Simulation summary

| Formula | System | Functional | Remark | Initial-state oxygen 1s core-electron binding energy minus its mean value in the film without defects [eV] | Change in the atom's initial-state O 1s binding energy on introducing the defect [eV] |
|---|---|---|---|---|---|
| amorphous InGaZnO4 quenched at 270 K/ps | O atom (bonded to 2 In and 1 Ga; 3.80 Å from the defect) at an O vacancy (charge 0; the missing O was bonded to 1 In and 2 Ga; nearest metals Ga at 1.7 Å, In at 2.0 Å, Ga at 2.1 Å, Ga at 3.0 Å and Zn at 3.3 Å) | r2SCAN | not checked against measurements; a learned potential made the glass; with the core hole its sign may differ | -0.40 | -0.16 |